Crystal; Case; Method; Remark; Result
unpassivated (110) face of rutile-structured TiO2; ordered monolayer of the phosphonic acid C2H7O3P (R-PO(OH)2 → RPO3H* + H*, R = ethyl, H* on a surface anion), 2-molecule cell, 3.49 molecules/nm²; rev-vdW-DF2; "this kind of calculation missed its lab check; sensitive to the slab's thickness; such changes were mostly too negative; protons moved, so the layer isn't quite the equation's product"; change in work function on coating (the step in the vacuum level, with no band bending) -1.64 eV
clean silver (111) surface; ordered monolayer of the sulfonic acid C12H26O3S (R-SO3H → RSO3* + ½ H2, R = dodecyl), 1-molecule cell, 3.47 molecules/nm²; BEEF-vdW on rev-vdW-DF2 geometries; "this kind of calculation missed its lab check; such changes were mostly too negative"; change in work function on coating 0.94 eV
clean tantalum (110) surface; ordered monolayer of the sulfonic acid C8H18O3S (R-SO3H → RSO3* + ½ H2, R = octyl), 2-molecule cell, 3.72 molecules/nm²; r2SCAN+rVV10 on rev-vdW-DF2 geometries; "this kind of calculation missed its lab check; such changes were mostly too negative; its size may be too small, as electrons may leak into the layer"; change in work function on coating -3.52 eV